First-principles data

Ag3PdNi (space group P2/m) | DFT (PBEsol) | formation enthalpy 0.10 eV atom⁻¹
In2Ga2Te5Se (space group Cm) | rVV10 | Hill-averaged shear modulus G_H 10.47 GPa | Hill-averaged Young's modulus 27.95 GPa | max. Γ phonon freq. (computed cell) 214.6 cm^-1 | energy relative to the composition-weighted average of InGaSe3 and InGaTe3 in their Cmc21 forms 17.17 meV per atom | Hill-averaged Poisson ratio 0.335
Al2B3As3Sb2 (space group Imm2), external pressure of 8 GPa | DFT (PBEsol) (remark: without LO-TO splitting) | ω_max(Γ) 645 cm^-1
Cs3SO4H (space group P-43m) | DD-RSH-CAM | calculated energy gap 5.79 eV
Ca2IrCdC (space group P4/mmm) | DFT (r2SCAN) | N(E) within ~0.2 eV of E_F 0.416 states/eV per atom
SrCaZnBiAs (space group Cmc21) | DFT (PBEsol) | Hill-averaged shear modulus G_H 28.84 GPa | Hill-averaged Young's modulus 70.75 GPa | max. Γ phonon freq. (computed cell) 242.7 cm^-1 | energy relative to the composition-weighted average of SrCaZnAs2 and SrCaZnBi2 in their Cmc21 forms 2.484 meV per atom | Hill-averaged Poisson ratio 0.227 | polycrystalline P-wave velocity 3.738 km/s
HfNiP (space group P-6m2) | DFT (PBEsol) (remark: without LO-TO splitting) | ω_max(Γ) 450 cm^-1
Mo2GaC MAX phase (space group P63/mmc) | DFT (PBEsol) | ρ(300 K) 26.3 uOhm cm